Calculated properties

Q: What does DFT-LDA give for MgCd2STe2 (space group I-4m2)?
A: The hole mass (harmonic mean over directions) is 0.263 m_e, the shear modulus (Hill average) is 14.54 GPa, the Young's modulus (Hill average) is 39.74 GPa, the elastic constant C11 is 76.57 GPa and the elastic constant C12 is 30.20 GPa.

Q: What does DFT (PBEsol) give for BeHgGe2As4 (space group I-42m)?
A: The density of states within about 0.2 eV of the Fermi level is 0.072 states/eV per atom.